Crystal & Symmetry & Case & Functional & Remark & Result \\
\hline
amorphous InGaZnO$_4$ cooled from the melt at 270 K/ps & - & In atom (with a share of the trapped electrons; neighbours O at 2.10, 2.14, 2.26, 2.29 and 2.61 Å; nearest metal Zn at 2.87 Å; 1.84 Å from the defect) at an O vacancy with one H 2.3 Å away (charge -1; as H on metal; the missing O was bonded to 2 In and 2 Zn; the metals nearest to the vacant site are Zn at 1.6 Å, In at 1.8 Å, Zn at 1.9 Å, In at 2.3 Å and Ga at 3.4 Å) & LAK ΔSCF on r²SCAN geometries & not checked against measurements; a learned potential made the glass; it may ionize in a larger cell; metals trap two of the electrons, and in HSE06 such forms are almost never as stable as charge +1; without the cell's charged background, about 0.2 eV higher per unit of positive charge & XPS chemical shift ΔE$_b$ of the In 3d level relative to its mean in the defect-free film -0.67 eV \\
zincblende InP & F$\bar{4}$3m & Be$_{In}$, charge -1, atom: In with 4 P at 2.56 to 2.58 Å, 4.1 Å from the defect & r²SCAN ΔSCF & such values missed their lab check, which had only other elements; one k-point can split like atoms by about 0.3 eV & binding-energy shift of the In 3d photoemission peak from its position in the defect-free material -0.27 eV; initial-state In 3d binding-energy shift with respect to the pristine crystal -0.27 eV; final-state contribution to the In 3d core-level shift relative to the perfect crystal 0.00 eV \\